{"compound": "α-cristobalite SiO2(101) at a hydroxyl coverage of 4.9 nm⁻² (one OH per silanol Si)", "system": "reaction O-GaMe2* + N2O → O-GaMe(OMe)* + N2 (oxidant's insertion; following O-H* + GaMe3 → O-GaMe2* + CH4; the grafted Ga is bonded to one O and one OH of the surface), 1.63 nm² supercell", "method": "transition-state theory on HSE06-D3(BJ)//r²SCAN+rVV10 with a ωB97M-V cluster correction", "remark": "not checked against measurements", "log10 of the rate constant (s⁻¹) for reaction from the adsorbed state at 300 °C": -6.3, "log10 of the rate constant (s⁻¹) for reaction from the adsorbed state at 400 °C": -3.5}